First-principles data

Sc2Ge2Te5 in P-3m1, -1% biaxial strain in the (0001) plane / rev-vdW-DF2 / strain perpendicular to the (0001) plane: 0.702 %
GaAlN$_{2}$ in P3m1, (0001) biaxial strain, ε = -1.6% / r2SCAN / strain perpendicular to the (0001) plane: 0.816 %
TaWMoN$_{3}$ in R3, (0001) biaxial strain, ε = +1.5% / PBE / strain perpendicular to the (0001) plane: -0.867 %
Hf$_{2}$Zr$_{2}$C$_{3}$N in R-3m, (0001) biaxial strain, ε = -2.4% / PBEsol / strain perpendicular to the (0001) plane: 1.337 %
GeSi$_{3}$ in R3m, (0001) biaxial strain, ε = -1.2% / PBEsol / strain perpendicular to the (0001) plane: 0.548 %
alpha-LiAlO$_{2}$ in R-3m, (0001) biaxial strain, ε = -0.5% / PBEsol / strain perpendicular to the (0001) plane: 0.123 %
Ni3S2 in R32, -1.5% biaxial strain in the (0001) plane / PBE / strain perpendicular to the (0001) plane: 1.125 %
InGaSb$_{2}$ in P3m1, (0001) biaxial strain, ε = -2% / PBEsol / strain perpendicular to the (0001) plane: 1.036 %
MgZn$_{4}$CdO$_{6}$ in P3m1, (0001) biaxial strain, ε = +1.6% / PBE / strain perpendicular to the (0001) plane: -1.518 %
HfZrS$_{2}$Se$_{2}$ in P3m1, (0001) biaxial strain, ε = +1.2% / PBE+D3(BJ) / strain perpendicular to the (0001) plane: -0.484 %
InAsO4 in P3121, +1.6% biaxial strain in the (0001) plane / PBEsol / strain perpendicular to the (0001) plane: -0.630 %
Ti$_{5}$C$_{2}$N$_{3}$ in R-3m, (0001) biaxial strain, ε = -2% / PBEsol / strain perpendicular to the (0001) plane: 1.195 %
δ-Sb$_{2}$Te, (0001) biaxial strain, ε = +0.5% / PBE+D3(BJ) / strain perpendicular to the (0001) plane: -0.539 %
LuRu$_{3}$B$_{2}$ in P6/mmm, (0001) biaxial strain, ε = +1.5% / r2SCAN / strain perpendicular to the (0001) plane: -0.961 %
MoP in P6$_{3}$/mmc, (0001) biaxial strain, ε = +2% / PBEsol / strain perpendicular to the (0001) plane: -1.310 %
NbSbBr in P3m1, (0001) biaxial strain, ε = +0.5% / PBE+D3(BJ) / strain perpendicular to the (0001) plane: -0.356 %